First-principles data

[GGA-PBEsol] ScAsSe3 [P2_1/m]: As-site bond length averaged over the 6 nearest neighbours = 2.712 Å
[GGA-PBEsol] CsAsS2 [Cm]: As-site bond length averaged over the 6 nearest neighbours = 2.606 Å